Relaxed structures from a DFT study of Ti on Al's site next to Y on Al's site in AlN (P63mc)

They can include metastable forms and reference structures, such as a clean host or a free molecule. Learned potentials proposed many of the starting structures, and made any amorphous part.

A periodic cell (Al148N150TiY, charge +1), relaxed in HSE06:
300
Lattice="15.5237 0 0 -7.7618 13.4439 0 0 0 14.9044" pbc="T T T"
Al 1.553 4.47 -0.001
Al -3.115 7.165 0.001
Al -0.003 7.166 0.001
Al -1.557 9.859 0.001
Al 1.548 9.857 0.013
Al -3.114 12.554 -0.001
N 0.001 1.791 1.895
N 3.103 1.792 1.892
N 6.208 1.796 1.893
N 9.314 1.795 1.894
N 12.422 1.794 1.89
N -1.553 4.471 1.891
N 1.552 4.471 1.893
N 4.658 4.479 1.893
N 7.761 4.482 1.895
N 10.865 4.481 1.894
N -3.114 7.165 1.891
N -0.002 7.168 1.914
N 3.114 7.158 1.892
N 6.211 7.17 1.894
N 9.313 7.17 1.894
N -4.666 9.865 1.891
N -1.556 9.86 1.914
N 4.673 9.867 1.891
N 7.764 9.862 1.89
N -6.211 12.55 1.895
N -3.114 12.553 1.893
N -0.006 12.562 1.892
N 3.119 12.559 1.891
N 6.214 12.551 1.895
N 1.55 9.858 1.959
Al 3.143 8.945 2.425
Al 1.556 11.694 2.425
Al 1.553 0.897 2.48
Al 4.654 0.902 2.478
Al 7.759 0.912 2.48
Al 10.871 0.911 2.475
Al 13.973 0.899 2.479
Al -0.001 3.58 2.48
Al 3.108 3.58 2.478
Al 6.211 3.586 2.479
Al 9.314 3.589 2.48
Al 12.416 3.584 2.477
Al -1.57 6.259 2.464
Al 1.562 6.258 2.464
Al 4.669 6.264 2.48
Al 7.764 6.272 2.48
Al 10.86 6.27 2.483
Al -0.024 8.949 2.481
Al -3.127 8.956 2.464
Al 6.224 8.96 2.475
Al 9.311 8.961 2.477
Al -4.662 11.654 2.48
Al -1.561 11.668 2.464
Al 4.668 11.658 2.477
Al 7.765 11.652 2.479
N 3.179 8.932 4.34
N 1.563 11.731 4.34
N 1.553 0.897 4.378
N 4.657 0.906 4.374
N 7.759 0.914 4.38
N 10.871 0.917 4.372
N 13.971 0.899 4.378
N -0.001 3.584 4.38
N 3.112 3.581 4.374
N 6.212 3.587 4.378
N 9.313 3.588 4.378
N 12.411 3.583 4.372
N -1.581 6.25 4.352
N 1.575 6.256 4.354
N 4.67 6.264 4.38
N 7.763 6.272 4.378
N 10.86 6.27 4.381
N -3.141 8.951 4.352
N 6.23 8.957 4.372
N 9.308 8.958 4.372
N -4.659 11.652 4.379
N -1.557 11.68 4.354
N 4.661 11.654 4.379
N 7.763 11.651 4.378
N -0.032 8.945 4.46
Ti 1.62 9.899 4.842
Al -0.011 7.063 4.931
Al -1.652 9.904 4.931
Al 0.002 1.79 4.966
Al 3.104 1.792 4.965
Al 6.203 1.802 4.966
Al 9.316 1.804 4.966
Al 12.425 1.802 4.966
Al -1.563 4.462 4.964
Al 1.56 4.459 4.963
Al 4.662 4.472 4.966
Al 7.763 4.482 4.965
Al 10.864 4.481 4.966
Al 3.121 7.128 4.963
Al -3.114 7.165 4.96
Al 6.22 7.166 4.966
Al 9.312 7.169 4.966
Al -4.679 9.86 4.964
Al 4.719 9.871 4.97
Al 7.773 9.86 4.966
Al -6.211 12.551 4.966
Al -3.12 12.566 4.963
Al -0.029 12.583 4.963
Al 3.146 12.596 4.97
Al 6.223 12.556 4.966
N 1.804 10.005 6.703
N -0.005 6.913 6.782
N -1.778 9.984 6.782
N 0 1.784 6.862
N 3.103 1.792 6.862
N 6.209 1.795 6.865
N 9.313 1.794 6.866
N 12.422 1.792 6.862
N -1.576 4.429 6.861
N 1.574 4.43 6.86
N 4.659 4.48 6.865
N 7.76 4.481 6.863
N 10.863 4.48 6.865
N -3.1 7.173 6.866
N 3.095 7.174 6.861
N 6.21 7.169 6.866
N 9.31 7.168 6.865
N -4.715 9.866 6.861
N 4.718 9.869 6.859
N 7.762 9.862 6.862
N -0.001 12.538 6.861
N -6.217 12.553 6.862
N -3.139 12.593 6.86
N 3.143 12.597 6.859
N 6.218 12.553 6.862
Al -0.001 3.57 7.448
Y 0.002 8.964 7.406
Al 3.205 8.966 7.446
Al -4.671 11.659 7.448
Al 1.605 11.738 7.446
Al 1.552 0.897 7.45
Al 4.647 0.917 7.457
Al 7.759 0.906 7.455
Al 10.877 0.926 7.46
Al 13.974 0.899 7.451
Al 3.117 3.566 7.457
Al 6.213 3.587 7.453
Al 9.31 3.589 7.452
Al 12.404 3.569 7.458
Al -1.581 6.198 7.452
Al 1.569 6.196 7.453
Al 4.663 6.268 7.455
Al 7.762 6.269 7.452
Al 10.862 6.272 7.451
Al -3.185 8.977 7.452
Al 6.24 8.958 7.46
Al 9.293 8.959 7.458
Al -1.612 11.705 7.453
Al 4.678 11.664 7.454
Al 7.765 11.653 7.451
N 1.553 0.897 9.348
N 13.969 0.896 9.349
N -0.001 3.585 9.349
N 6.209 3.585 9.349
N 9.312 3.585 9.349
N 7.76 6.273 9.349
N 10.867 6.275 9.349
N 3.096 8.97 9.338
N 1.554 11.641 9.338
N -4.658 11.651 9.349
N 7.761 11.651 9.349
N 4.657 0.9 9.353
N 7.762 0.89 9.35
N 10.865 0.897 9.355
N 3.107 3.584 9.353
N 12.414 3.582 9.354
N -1.551 6.272 9.354
N 1.547 6.273 9.353
N 4.651 6.277 9.35
N -3.106 8.966 9.354
N 6.209 8.961 9.355
N 9.309 8.96 9.354
N -1.556 11.648 9.353
N 4.656 11.651 9.35
N 0 8.963 9.587
Al 0 1.791 9.935
Al 3.103 1.792 9.94
Al 6.208 1.794 9.938
Al 9.312 1.795 9.938
Al 12.42 1.792 9.941
Al -1.555 4.474 9.942
Al 1.553 4.473 9.942
Al 4.657 4.481 9.938
Al 7.761 4.481 9.937
Al 10.864 4.481 9.937
Al -3.106 7.17 9.942
Al 3.099 7.17 9.942
Al 6.21 7.168 9.938
Al 9.312 7.168 9.937
Al -4.665 9.861 9.942
Al 4.662 9.861 9.943
Al 7.762 9.861 9.941
Al -6.211 12.549 9.935
Al -0.003 12.544 9.942
Al 6.212 12.55 9.937
Al -3.112 12.553 9.942
Al 3.108 12.551 9.943
Al -0.003 7.14 10.011
Al -1.581 9.872 10.011
Al 1.573 9.871 10.019
N -0.001 1.792 11.831
N 3.103 1.792 11.835
N 6.209 1.793 11.833
N 9.313 1.793 11.833
N 12.419 1.791 11.835
N -1.555 4.478 11.838
N 1.554 4.479 11.838
N 4.657 4.482 11.833
N 7.761 4.481 11.832
N 10.864 4.481 11.833
N -3.104 7.171 11.842
N 3.101 7.175 11.843
N 6.209 7.169 11.833
N 9.312 7.169 11.833
N -4.662 9.859 11.838
N 4.656 9.857 11.84
N 7.76 9.86 11.835
N -6.211 12.548 11.831
N 0.002 12.542 11.843
N 3.102 12.548 11.84
N 6.209 12.548 11.832
N -3.106 12.551 11.838
N -0.001 7.146 11.892
N -1.575 9.871 11.892
N 1.575 9.872 11.896
Al 1.551 0.896 12.419
Al 4.655 0.9 12.42
Al 7.761 0.9 12.418
Al 10.866 0.901 12.419
Al 13.972 0.897 12.419
Al -0.001 3.582 12.42
Al 3.107 3.582 12.42
Al 6.21 3.586 12.418
Al 9.312 3.587 12.419
Al 12.415 3.583 12.419
Al -1.563 6.263 12.443
Al 1.558 6.263 12.444
Al 4.659 6.272 12.418
Al 7.762 6.272 12.419
Al 10.863 6.272 12.419
Al -3.12 8.96 12.443
Al -0.002 8.962 12.418
Al 6.213 8.96 12.419
Al 9.31 8.961 12.419
Al -4.661 11.653 12.42
Al -1.56 11.663 12.444
Al 4.66 11.653 12.419
Al 7.762 11.653 12.419
Al 3.116 8.961 12.453
Al 1.556 11.662 12.453
N 1.552 0.896 14.315
N 4.657 0.899 14.316
N 7.761 0.901 14.314
N 10.866 0.9 14.315
N 13.972 0.897 14.315
N 0 3.583 14.316
N 3.106 3.584 14.316
N 6.21 3.586 14.315
N 9.313 3.586 14.315
N 12.416 3.585 14.315
N -1.558 6.27 14.336
N 1.556 6.269 14.337
N 4.661 6.272 14.314
N 7.761 6.273 14.315
N 10.862 6.272 14.314
N -3.112 8.961 14.336
N 0.001 8.964 14.337
N 6.212 8.961 14.315
N 9.312 8.961 14.315
N -4.66 11.653 14.316
N -1.555 11.658 14.337
N 4.66 11.654 14.316
N 7.762 11.652 14.315
N 3.108 8.962 14.353
N 1.553 11.655 14.353
Al 0.001 1.791 14.902
Al 3.103 1.792 14.9
Al 6.207 1.796 14.899
Al 9.314 1.797 14.9
Al 12.421 1.795 14.898
Al -1.554 4.472 14.902
Al 4.659 4.478 14.899
Al 7.762 4.482 14.901
Al 10.864 4.481 14.901
Al 3.113 7.157 14.903
Al 6.213 7.168 14.9
Al 9.312 7.169 14.901
Al -4.666 9.863 14.902
Al 4.672 9.865 14.899
Al 7.764 9.86 14.898
Al -6.211 12.55 14.901
Al -0.007 12.562 14.903
Al 3.117 12.558 14.899
Al 6.215 12.551 14.901

A periodic cell (Al148N150TiY, net moment 1 μB), relaxed in HSE06:
300
Lattice="15.5237 0 0 -7.7618 13.4439 0 0 0 14.9044" pbc="T T T"
Al 7.761 4.481 -0.001
Al 1.547 9.856 0.036
Al 6.211 12.549 0
N -0.002 1.789 1.895
N 3.101 1.791 1.892
N 6.205 1.796 1.892
N 9.312 1.795 1.895
N 12.421 1.793 1.89
N -1.554 4.467 1.885
N 1.551 4.468 1.89
N 4.657 4.476 1.892
N 7.76 4.481 1.896
N 10.864 4.48 1.893
N -3.115 7.165 1.886
N -0.004 7.158 1.901
N 3.114 7.152 1.882
N 6.21 7.168 1.895
N 9.312 7.169 1.893
N -4.671 9.865 1.885
N -1.565 9.862 1.901
N 4.673 9.865 1.887
N 7.763 9.861 1.89
N -6.214 12.549 1.895
N 6.209 12.548 1.898
N -3.117 12.554 1.89
N -0.012 12.566 1.882
N 3.117 12.559 1.887
N 1.546 9.856 1.988
Al 1.55 0.895 2.481
Al 4.653 0.9 2.479
Al 7.755 0.909 2.485
Al 10.869 0.907 2.48
Al 13.97 0.896 2.482
Al -0.002 3.58 2.48
Al 3.106 3.58 2.479
Al 6.209 3.585 2.482
Al 9.313 3.587 2.483
Al 12.416 3.582 2.478
Al -1.569 6.256 2.462
Al 1.561 6.26 2.464
Al 4.664 6.262 2.485
Al 7.762 6.272 2.483
Al 10.861 6.271 2.483
Al -0.043 8.938 2.511
Al 3.149 8.935 2.456
Al -3.129 8.957 2.462
Al 6.22 8.96 2.48
Al 9.309 8.962 2.478
Al -4.663 11.653 2.48
Al -1.56 11.667 2.464
Al 1.55 11.704 2.456
Al 4.658 11.652 2.483
Al 7.761 11.65 2.482
N -1.593 6.231 4.346
N -3.163 8.949 4.346
N 3.235 8.872 4.34
N 1.538 11.81 4.34
N 1.55 0.895 4.379
N 4.652 0.906 4.375
N 7.747 0.929 4.382
N 10.875 0.928 4.373
N 13.969 0.895 4.38
N -0.003 3.579 4.379
N 3.11 3.577 4.375
N 6.211 3.586 4.379
N 9.312 3.59 4.38
N 12.41 3.58 4.372
N 1.574 6.249 4.352
N 4.678 6.245 4.382
N 7.765 6.27 4.38
N 10.858 6.269 4.38
N -0.116 8.896 4.429
N 6.24 8.954 4.373
N 9.305 8.958 4.372
N 4.65 11.647 4.384
N -4.664 11.653 4.379
N -1.564 11.683 4.352
N 7.759 11.65 4.38
Ti 1.636 9.907 4.789
Al -0.024 7.065 4.918
Al -1.656 9.891 4.918
Al -0.001 1.787 4.968
Al 3.101 1.791 4.967
Al 6.199 1.805 4.97
Al 9.313 1.802 4.967
Al 12.423 1.801 4.969
Al -1.565 4.458 4.966
Al 1.558 4.461 4.964
Al 4.662 4.466 4.97
Al 7.762 4.482 4.966
Al 10.865 4.48 4.965
Al 3.127 7.121 4.972
Al -3.112 7.166 4.954
Al 6.217 7.165 4.967
Al 9.312 7.17 4.965
Al -4.684 9.86 4.966
Al 4.709 9.851 4.974
Al 7.771 9.858 4.969
Al -6.215 12.55 4.968
Al 6.21 12.549 4.969
Al -3.12 12.563 4.964
Al -0.031 12.592 4.972
Al 3.123 12.598 4.974
N 0.005 6.89 6.773
N -1.793 10.004 6.773
N 1.837 10.024 6.792
N 0 1.783 6.864
N 3.102 1.791 6.864
N 6.208 1.799 6.87
N 9.313 1.8 6.868
N 12.425 1.798 6.866
N -1.576 4.427 6.862
N 1.578 4.423 6.861
N 4.661 4.477 6.87
N 7.762 4.482 6.865
N 10.864 4.482 6.866
N -3.096 7.176 6.862
N 3.103 7.168 6.874
N 6.215 7.166 6.868
N 9.313 7.169 6.866
N -4.716 9.866 6.862
N 4.739 9.865 6.865
N 7.769 9.861 6.866
N -0.003 12.548 6.874
N -6.218 12.553 6.864
N -3.142 12.6 6.861
N 3.151 12.616 6.865
N 6.218 12.553 6.865
Y 0.025 8.978 7.314
Al 0 3.571 7.447
Al -1.571 6.202 7.446
Al 10.868 6.275 7.449
Al -3.176 8.983 7.446
Al -4.669 11.659 7.447
Al -1.609 11.711 7.45
Al 4.67 11.659 7.449
Al 1.552 0.896 7.451
Al 4.647 0.919 7.458
Al 7.761 0.905 7.457
Al 10.878 0.93 7.463
Al 13.972 0.897 7.451
Al 3.119 3.566 7.458
Al 6.214 3.588 7.456
Al 9.311 3.591 7.453
Al 12.406 3.572 7.459
Al 1.575 6.196 7.45
Al 4.664 6.269 7.457
Al 7.765 6.269 7.452
Al 3.201 8.984 7.451
Al 6.244 8.956 7.463
Al 9.296 8.959 7.459
Al 1.619 11.725 7.451
Al 7.763 11.652 7.451
N 1.553 0.897 9.35
N 0.001 3.584 9.349
N -1.549 6.271 9.35
N 10.87 6.276 9.348
N -3.106 8.967 9.35
N -4.658 11.653 9.349
N 4.657 0.902 9.356
N 7.762 0.899 9.355
N 10.868 0.905 9.36
N 13.971 0.897 9.351
N 3.109 3.583 9.356
N 6.212 3.587 9.353
N 9.314 3.588 9.35
N 12.416 3.585 9.356
N 1.553 6.27 9.353
N 4.659 6.274 9.355
N 7.764 6.273 9.35
N 3.116 8.964 9.355
N 6.218 8.96 9.36
N 9.312 8.961 9.356
N -1.556 11.655 9.353
N 1.559 11.661 9.355
N 4.658 11.652 9.353
N 7.762 11.651 9.351
N 0.005 8.966 9.533
Al 0 1.792 9.934
Al 3.103 1.792 9.941
Al 6.21 1.795 9.939
Al 9.314 1.797 9.94
Al 12.422 1.795 9.942
Al -1.552 4.478 9.939
Al 1.554 4.476 9.94
Al 4.659 4.481 9.939
Al 7.763 4.482 9.938
Al 10.866 4.484 9.937
Al -3.101 7.173 9.934
Al 3.105 7.172 9.94
Al 6.213 7.168 9.94
Al 9.316 7.169 9.937
Al -4.66 9.861 9.939
Al 4.666 9.86 9.945
Al 7.765 9.861 9.942
Al -6.21 12.549 9.934
Al 0.001 12.548 9.94
Al 6.211 12.549 9.935
Al -3.109 12.553 9.94
Al 3.11 12.555 9.945
Al 0.002 7.155 9.984
Al -1.565 9.869 9.984
Al 1.575 9.872 9.983
N 0 1.792 11.832
N 3.103 1.792 11.836
N 6.209 1.794 11.834
N 9.314 1.795 11.835
N 12.421 1.793 11.837
N -1.553 4.479 11.836
N 1.554 4.478 11.836
N 4.658 4.481 11.834
N 7.762 4.482 11.834
N 10.865 4.482 11.833
N -3.103 7.171 11.836
N 3.104 7.173 11.844
N 6.212 7.169 11.835
N 9.314 7.169 11.833
N -4.66 9.86 11.836
N 4.66 9.859 11.844
N 7.763 9.861 11.837
N -6.211 12.549 11.832
N 0.002 12.546 11.844
N 6.21 12.549 11.832
N -3.107 12.551 11.836
N 3.106 12.551 11.844
N 0.001 7.152 11.874
N -1.568 9.869 11.874
N 1.573 9.871 11.874
Al 1.551 0.896 12.419
Al 4.656 0.899 12.419
Al 7.762 0.9 12.418
Al 10.867 0.901 12.42
Al 13.973 0.896 12.419
Al 0 3.583 12.418
Al 3.106 3.583 12.419
Al 6.211 3.586 12.42
Al 9.314 3.587 12.421
Al 12.417 3.585 12.418
Al -1.557 6.267 12.433
Al 1.557 6.266 12.434
Al 4.66 6.273 12.418
Al 7.763 6.273 12.421
Al 10.866 6.274 12.417
Al -3.113 8.962 12.433
Al 0.004 8.965 12.412
Al 3.111 8.964 12.444
Al 6.214 8.961 12.42
Al 9.313 8.962 12.418
Al -4.66 11.653 12.418
Al -1.557 11.66 12.434
Al 1.557 11.657 12.444
Al 4.66 11.654 12.421
Al 7.762 11.653 12.419
N 1.551 0.896 14.316
N 4.656 0.899 14.315
N 7.761 0.902 14.312
N 10.865 0.9 14.316
N 13.971 0.895 14.316
N -0.001 3.581 14.313
N 3.106 3.583 14.315
N 6.21 3.586 14.315
N 9.313 3.586 14.317
N 12.416 3.584 14.313
N -1.557 6.27 14.326
N 1.554 6.268 14.327
N 4.662 6.271 14.312
N 7.762 6.273 14.317
N 10.862 6.272 14.312
N -3.111 8.961 14.326
N 0.004 8.965 14.332
N 3.103 8.964 14.348
N 6.212 8.96 14.316
N 9.312 8.961 14.313
N 1.552 11.649 14.348
N -4.661 11.653 14.313
N -1.557 11.657 14.327
N 4.66 11.653 14.316
N 7.761 11.652 14.316
Al -0.001 1.791 14.903
Al 3.103 1.792 14.901
Al 6.208 1.795 14.9
Al 9.313 1.795 14.902
Al 12.419 1.793 14.9
Al -1.554 4.474 14.899
Al 1.552 4.473 14.901
Al 4.658 4.479 14.9
Al 10.865 4.481 14.901
Al -3.112 7.166 14.9
Al -0.001 7.168 14.903
Al 3.11 7.159 14.899
Al 6.211 7.168 14.902
Al 9.313 7.169 14.901
Al -4.665 9.862 14.899
Al -1.556 9.859 14.903
Al 4.667 9.863 14.901
Al 7.762 9.859 14.9
Al -6.212 12.548 14.903
Al -3.113 12.552 14.901
Al -0.007 12.559 14.899
Al 3.113 12.554 14.901

A periodic cell (Al148N150TiY, charge -1, net moment 2 μB), relaxed in HSE06:
300
Lattice="15.5237 0 0 -7.7618 13.4439 0 0 0 14.9044" pbc="T T T"
Al -0.002 1.791 0.001
Al 9.312 1.792 0.001
Al 7.76 4.481 0.002
Al 10.864 4.481 -0.001
Al -0.001 7.171 -0.001
Al 6.207 7.17 0.001
Al 9.312 7.17 -0.001
Al -1.553 9.858 -0.001
Al -6.213 12.548 0.001
Al 6.208 12.547 0.003
Al 1.545 9.856 0.051
N -0.002 1.789 1.896
N 3.101 1.791 1.892
N 6.204 1.796 1.891
N 9.312 1.793 1.897
N 12.421 1.792 1.889
N -1.556 4.465 1.882
N 1.55 4.47 1.889
N 4.657 4.476 1.891
N 7.76 4.481 1.898
N 10.863 4.479 1.895
N 3.112 7.148 1.87
N -3.117 7.164 1.884
N -0.008 7.155 1.896
N 6.208 7.169 1.897
N 9.31 7.169 1.895
N -4.674 9.865 1.882
N -1.57 9.861 1.896
N 4.674 9.868 1.875
N 7.762 9.862 1.889
N -6.214 12.549 1.896
N 6.209 12.548 1.899
N -3.117 12.553 1.889
N -0.017 12.566 1.87
N 3.12 12.559 1.875
N 1.541 9.853 1.996
Al 1.55 0.896 2.483
Al 4.654 0.899 2.48
Al 7.755 0.902 2.49
Al 10.869 0.899 2.486
Al 13.968 0.895 2.484
Al -0.003 3.582 2.482
Al 3.105 3.582 2.48
Al 6.207 3.584 2.485
Al 9.312 3.584 2.486
Al 12.415 3.579 2.48
Al -1.571 6.255 2.464
Al 1.561 6.267 2.466
Al 4.658 6.266 2.49
Al 7.758 6.274 2.486
Al 10.859 6.271 2.485
Al -0.054 8.932 2.541
Al 3.153 8.931 2.481
Al -3.131 8.958 2.464
Al 6.213 8.964 2.486
Al 9.306 8.963 2.48
Al 4.652 11.649 2.488
Al -4.662 11.652 2.482
Al -1.554 11.663 2.466
Al 1.548 11.71 2.481
Al 7.758 11.65 2.484
N -1.609 6.208 4.344
N 3.307 8.848 4.325
N -3.191 8.948 4.344
N 1.553 11.885 4.325
N 1.551 0.896 4.38
N 4.65 0.907 4.375
N 7.739 0.938 4.384
N 10.885 0.938 4.376
N 13.972 0.897 4.382
N -0.002 3.578 4.381
N 3.11 3.575 4.375
N 6.21 3.586 4.381
N 9.311 3.589 4.382
N 12.408 3.576 4.373
N 1.575 6.249 4.351
N 4.681 6.235 4.384
N 7.763 6.27 4.382
N 10.854 6.267 4.382
N -0.217 8.838 4.439
N 6.254 8.959 4.376
N 9.3 8.958 4.373
N -4.665 11.655 4.381
N -1.563 11.684 4.351
N 4.656 11.652 4.387
N 7.762 11.653 4.382
Ti 1.573 9.872 4.681
Al -0.039 7.041 4.92
Al -1.684 9.891 4.92
Al 0 1.788 4.97
Al 3.101 1.791 4.968
Al 6.198 1.805 4.972
Al 9.314 1.795 4.965
Al 12.424 1.8 4.972
Al -1.57 4.45 4.97
Al 1.56 4.466 4.966
Al 4.662 4.466 4.972
Al 7.76 4.481 4.966
Al 10.864 4.478 4.966
Al 3.134 7.141 4.972
Al -3.112 7.167 4.953
Al 6.211 7.17 4.965
Al 9.309 7.171 4.966
Al 4.703 9.846 4.981
Al -4.694 9.861 4.97
Al 7.77 9.861 4.972
Al 6.207 12.547 4.971
Al -6.214 12.551 4.97
Al -3.115 12.563 4.966
Al -0.011 12.589 4.972
Al 3.116 12.595 4.981
N 0.006 6.855 6.775
N -1.823 10.022 6.775
N 1.839 10.025 6.838
N 0.001 1.783 6.866
N 3.101 1.791 6.866
N 6.206 1.802 6.873
N 9.313 1.802 6.87
N 12.426 1.799 6.87
N -1.58 4.42 6.866
N 1.582 4.416 6.863
N 4.662 4.475 6.873
N 7.762 4.482 6.866
N 10.864 4.482 6.868
N -3.097 7.176 6.862
N 3.107 7.161 6.878
N 6.216 7.166 6.87
N 9.313 7.169 6.868
N -4.725 9.867 6.866
N 4.747 9.867 6.874
N 7.77 9.863 6.87
N -6.218 12.554 6.866
N -3.147 12.607 6.863
N -0.008 12.556 6.878
N 3.156 12.623 6.874
N 6.22 12.554 6.869
Y 0.031 8.981 7.217
Al 0.001 3.573 7.447
Al -1.571 6.199 7.447
Al 1.58 6.194 7.449
Al 10.868 6.276 7.448
Al -3.179 8.985 7.447
Al 3.189 8.99 7.441
Al -4.668 11.66 7.447
Al -1.608 11.717 7.449
Al 1.618 11.712 7.441
Al 4.664 11.656 7.449
Al 1.552 0.897 7.452
Al 4.647 0.921 7.46
Al 7.761 0.904 7.456
Al 10.878 0.929 7.464
Al 13.971 0.896 7.452
Al 3.121 3.565 7.46
Al 6.214 3.589 7.458
Al 9.311 3.59 7.452
Al 12.405 3.57 7.462
Al 4.663 6.271 7.456
Al 7.764 6.27 7.452
Al 6.242 8.957 7.464
Al 9.293 8.959 7.462
Al 7.761 11.652 7.452
N 10.868 6.276 9.348
N 1.553 0.898 9.352
N 4.656 0.904 9.358
N 7.761 0.904 9.356
N 10.869 0.911 9.363
N 13.972 0.899 9.353
N 0.001 3.584 9.35
N 3.11 3.581 9.358
N 6.213 3.588 9.355
N 9.314 3.59 9.351
N 12.415 3.586 9.36
N -1.554 6.268 9.351
N 1.557 6.265 9.354
N 4.663 6.271 9.356
N 7.765 6.272 9.351
N -3.111 8.966 9.351
N 3.129 8.958 9.36
N 6.223 8.959 9.363
N 9.312 8.96 9.36
N -4.658 11.654 9.35
N -1.558 11.661 9.354
N 1.56 11.676 9.36
N 4.66 11.654 9.357
N 7.764 11.652 9.353
N 0.002 8.965 9.483
Al 0 1.793 9.935
Al 3.103 1.793 9.943
Al 6.21 1.796 9.939
Al 9.314 1.798 9.939
Al 12.422 1.795 9.943
Al -1.552 4.479 9.939
Al 1.554 4.477 9.94
Al 4.66 4.481 9.939
Al 7.763 4.483 9.939
Al 10.865 4.484 9.937
Al -3.101 7.173 9.932
Al 3.107 7.174 9.936
Al 6.213 7.168 9.939
Al 9.316 7.169 9.937
Al -4.66 9.862 9.939
Al 1.571 9.87 9.938
Al 4.666 9.859 9.942
Al 7.765 9.861 9.943
Al -6.21 12.549 9.935
Al 0.004 12.549 9.936
Al 6.21 12.549 9.935
Al -3.108 12.553 9.939
Al 3.109 12.556 9.942
Al 0.003 7.166 9.959
Al -1.555 9.865 9.959
N 0 1.792 11.833
N 3.103 1.792 11.838
N 6.208 1.795 11.835
N 9.313 1.797 11.835
N 12.421 1.794 11.838
N -1.553 4.479 11.836
N 1.554 4.477 11.836
N 4.658 4.48 11.835
N 7.762 4.482 11.836
N 10.865 4.483 11.834
N -3.105 7.171 11.834
N 3.104 7.171 11.841
N 6.212 7.168 11.835
N 9.314 7.169 11.834
N -4.66 9.861 11.836
N 1.569 9.87 11.848
N 4.662 9.86 11.842
N 7.763 9.862 11.838
N -6.211 12.549 11.833
N 0 12.548 11.841
N -3.109 12.552 11.836
N 3.107 12.553 11.842
N 6.213 12.55 11.832
N 0 7.156 11.858
N -1.565 9.867 11.858
Al 1.551 0.896 12.421
Al 4.656 0.899 12.42
Al 7.762 0.898 12.417
Al 10.866 0.9 12.419
Al 13.972 0.896 12.421
Al 0 3.583 12.419
Al 3.106 3.585 12.42
Al 6.21 3.586 12.421
Al 9.313 3.586 12.422
Al 12.417 3.585 12.419
Al -1.554 6.271 12.426
Al 1.554 6.269 12.426
Al 4.658 6.274 12.417
Al 7.762 6.274 12.422
Al 10.866 6.274 12.418
Al -3.108 8.964 12.426
Al 0.008 8.968 12.404
Al 3.105 8.968 12.432
Al 6.212 8.962 12.419
Al 9.313 8.962 12.419
Al -4.659 11.654 12.419
Al -1.556 11.656 12.426
Al 1.556 11.65 12.432
Al 4.66 11.654 12.417
Al 7.761 11.654 12.421
N 1.55 0.896 14.317
N 4.656 0.899 14.315
N 7.761 0.902 14.31
N 10.864 0.901 14.313
N 13.971 0.896 14.316
N -0.001 3.581 14.313
N 3.105 3.584 14.315
N 6.21 3.586 14.316
N 9.312 3.586 14.318
N 12.414 3.584 14.313
N -1.557 6.271 14.321
N 1.551 6.268 14.319
N 4.661 6.271 14.31
N 7.761 6.273 14.318
N 10.861 6.272 14.313
N -3.111 8.961 14.321
N 0.004 8.966 14.324
N 3.098 8.966 14.337
N 6.211 8.959 14.313
N 9.311 8.96 14.313
N 1.552 11.645 14.337
N -4.662 11.654 14.313
N -1.559 11.654 14.319
N 4.661 11.655 14.309
N 7.76 11.653 14.316
Al 3.103 1.792 14.902
Al 6.209 1.794 14.902
Al 12.417 1.792 14.901
Al -1.554 4.475 14.897
Al 1.551 4.477 14.902
Al 4.657 4.481 14.902
Al -3.111 7.167 14.898
Al 3.107 7.163 14.895
Al -4.664 9.862 14.897
Al 4.662 9.864 14.898
Al 7.759 9.859 14.901
Al -3.11 12.55 14.902
Al -0.005 12.554 14.895
Al 3.11 12.551 14.898
